Computed values

r2SCAN meta-GGA gives MnRh$_3$In$_2$ in P-3m1 an electrons per atom (filled shells, In 5p) of 2.1 and a band centre from the Fermi level (filled shells, In 5p) of -3.73 eV.
r²SCAN+rVV10 gives Nd$_3$N$_2$SeBr in Pnma an electrons per atom (filled shells, Br 4p) of 5.4 and a band centre from the valence band top (filled shells, Br 4p) of -4.36 eV.
r2SCAN meta-GGA gives Ba$_3$P$_3$O$_{10}$Br in P2$_1$2$_1$2$_1$ an electrons per atom (filled shells, Br 4p) of 5.8 and a band centre from the valence band top (filled shells, Br 4p) of -0.46 eV.
r2SCAN meta-GGA predicts that Ba8PdZn2 in C2/m has an electrons per atom (filled shells, Ba 5p) of 6.0, a band centre from the Fermi level (filled shells, Ba 5p) of -14.46 eV, an electrons per atom (filled shells, Pd 4d) of 9.7, a band centre from the Fermi level (filled shells, Pd 4d) of -2.54 eV, an electrons per atom (filled shells, Zn 3d) of 10 and a band centre from the Fermi level (filled shells, Zn 3d) of -7.07 eV.
r2SCAN meta-GGA predicts that NiTe$_2$ in Pa-3 has an electrons per atom (filled shells, Ni 3d) of 8.8, a band centre from the Fermi level (filled shells, Ni 3d) of -2.55 eV, an electrons per atom (filled shells, Te 5s) of 1.9, a band centre from the Fermi level (filled shells, Te 5s) of -12.03 eV, an electrons per atom (filled shells, Te 5p) of 4.2 and a band centre from the Fermi level (filled shells, Te 5p) of -3.88 eV.
r2SCAN meta-GGA gives La$_{12}$Co$_6$Sb in Im-3 an electrons per atom (filled shells, Sb 5s) of 1.6, a band centre from the Fermi level (filled shells, Sb 5s) of -9.27 eV, an electrons per atom (filled shells, Sb 5p) of 3.8 and a band centre from the Fermi level (filled shells, Sb 5p) of -2.57 eV.
r²SCAN+rVV10 predicts that C21H21ClSn in R3 has an electrons per atom (filled shells, Sn 5s) of 1.1, a band centre from the valence band top (filled shells, Sn 5s) of -6.88 eV, an electrons per atom (filled shells, Sn 5p) of 1.7, an electrons per atom (filled shells, C 2p) of 3.2, an electrons per atom (filled shells, H 1s) of 0.7 and a band centre from the valence band top (filled shells, H 1s) of -5.37 eV.
r2SCAN meta-GGA gives Zr4AuZn3 in Pmm2 an electrons per atom (filled shells, Zr 4d) of 3.3, a band centre from the Fermi level (filled shells, Zr 4d) of -1.55 eV, an electrons per atom (filled shells, Au 5d) of 9.5, a band centre from the Fermi level (filled shells, Au 5d) of -5.43 eV, an electrons per atom (filled shells, Zn 3d) of 9.9 and a band centre from the Fermi level (filled shells, Zn 3d) of -7.25 eV.